First-principles data

MACE-MPA-0+D3(BJ) (machine-learned potential) predicts that Cd3HgS4 in Pm, monoclinic has an energy of mixing from CdS and HgS in the R3m structure of 0.593 meV/atom.